Simulation summary

Compound  Method  Result
O<sub>2</sub> on O-precovered Ir(111) (θ<sub>O</sub> = 3/8 ML, O adjacent to the pair)  r2SCAN (VASP)  O2 dissociation barrier 0.10 eV; O2 dissociative adsorption energy -1.98 eV; work function before O2 arrives 6.04 eV
O<sub>2</sub> on Mo_ML/W(110) (θ<sub>O</sub> = 3/8 ML, O adjacent to the pair)  HSE06 (VASP)  O2 dissociation barrier 0.10 eV; O2 dissociative adsorption energy -6.92 eV; work function before O2 arrives 5.07 eV
Cu Σ13(320) CSL boundary  LDA (Quantum ESPRESSO, on a learned potential's structure, mesh ang: 45)  boundary energy 0.934 J/m²
substitutional Sb on Si site 1 (2 Ge and 2 Si neighbors) in layer 1 of the a-Ti<sub>0.33</sub>(Si,Ge)0.67/Si<sub>0.5</sub>Ge<sub>0.5</sub> interface (sample 2)  HSE06 (VASP, unrelaxed)  segregation energy from the bulk -1.14 eV; shift of the electron barrier -0.355 eV
the insertion of B(OH) into H3Si-GeH3  CCSD(T) at the basis limit  insertion barrier 65.11 kJ/mol; reaction energy -166.75 kJ/mol; singlet-triplet gap of the attacker 299.75 kJ/mol
Cu Σ9(221) GB + O_i (site 2, 2× cell)  DFT (r2SCAN)  excess volume 0.436 Å; specific resistance 0.539 fΩ m²
Se hopping along Ge(for Si⁰)-Si³⁺-O at a Si(001)/SiO2 interface, model A (entry 25: Si-Si 2.34 Å, Si-O-Si 140°) at -1.5% strain  hybrid DFT (HSE06)  energy change in the hop 1.04 eV
B-on-Si defect in atomic layer 2 (site 1, next to 4 Si atoms) of the Si/amorphous Ti<sub>0.50</sub>Si<sub>0.50</sub> junction, sample 26  DFT (r2SCAN)  volume added by the dopant -12.5 Å³; energy left once the dopant is taken out 0.0017 eV; volume change left once the dopant is taken out, in size 0.17 Å³